Computed values

1. gas-phase EI fragmentation SiH$_{2}$Cl$_{2}$ + e⁻ → [SiH$_{2}$Cl]⁺ + Cl + 2e⁻: CCSD(T)//ωB97X-D3(BJ) (remark: not checked against measurements) thermochemical reaction threshold ΔE(0 K) 12.56 eV
2. Si, Mn$_\text{Si}$ defect: DD-RSH-CAM (remark: this method missed its lab check) lower end of the stable charge-state range -1 e
3. amorphous mixed oxide of indium, gallium and zinc in the atomic proportions 2:2:1, O atom (bonded to 2 Ga and 1 Zn; 2.99 Å from the defect) at interstitial H (charge -1; as a hydroxyl; nearest metals Ga at 2.6 Å, In at 2.6 Å, Ga at 2.6 Å, In at 2.7 Å and Ga at 3.1 Å): r2SCAN (remark: such values missed their lab check; a learned potential made the glass; it may ionize in a larger cell; metals trap two of the electrons, and in HSE06 such forms are almost never as stable as charge +1) ¹⁷O NMR quadrupolar coupling parameter C_Q 5.90 MHz, quadrupole asymmetry parameter η 0.40
4. TiSi (Pnma, No. 62), B$_\text{Si}$ defect: PBEsol + defect scattering theory (remark: not checked against measurements; only the initial slope, as a whole at.% may add far less) direction-averaged residual resistivity per atomic percent in the dilute limit 6.24 μΩ cm per at.%